Computed values

A (100) slab of tetragonal Sr2Sb (I4/mmm, No. 139) (film 12.4 angstroms in thickness) was studied in PET-MAD-S 1.6 (machine-learned potential), where its surface energy σ equals 0.5 J m-2. Within EAM (force field), a (100) slab of tetragonal TiTa8 (I4/mmm, No. 139) (film 4.9 angstroms in thickness) is found to have a surface energy σ of 2.4 J m-2. Within HSE06, a (110) slab of cubic ZnO2 (Pa-3, No. 205) (film 6.9 angstroms in thickness) is found to have a surface energy σ of 1.3 J m-2. Within r²SCAN+SOC, a (10-10) slab of hexagonal Zr3PtCu2Al3 (P-62m, No. 189) (film 17.0 angstroms in thickness) (remark: doubtful: it includes the strain energy of another functional's geometry) is found to have a surface energy σ of 2.2 J m-2. Within PBEsol, the (100) surface of Sr2TeH2 (I4/mmm) (10.3 Å film) is found to have a surface energy σ of 1.0 J m-2. Within PET-OMat-S (machine-learned potential), a (10-10) slab of hexagonal MgPt2Ga (P63/mmc, No. 194) (film 11.0 angstroms in thickness) is found to have a surface energy σ of 1.4 J m-2. Within rVV10, a (001) slab of cubic CrAl12 (Im-3, No. 204) (film 7.5 angstroms in thickness) (remark: doubtful: it includes the strain energy of another functional's geometry) is found to have a surface energy σ of 1.2 J m-2. A (11-20) slab of trigonal Pd2TeSe6 (P-31m, No. 162) (film 10.1 angstroms in thickness) was studied in r2SCAN, where its surface energy σ equals 0.2 J m-2.